Task: estimate the TASK result for a vacant As site near the interface of Al₂O₃ with As-terminated In₀.₅Ga₀.₅As(001) (3.8 Å into the In0.5Ga0.5As from interface 1, the upper As-terminated (001) face of In0.5Ga0.5As against Al2O3, at a site bonded to 2 Ga + 2 In) (remark: one site in one model; a metastable level in HSE06; the defect moves or rebonds away from this site; includes a wider rearrangement of the stack; not converged with the cell's size; the same calculation in HSE06 missed its lab check).
Answer: thermodynamic charge-state transition energy (-2/-3) from the valence band top of In₀.₅Ga₀.₅As 0.11 eV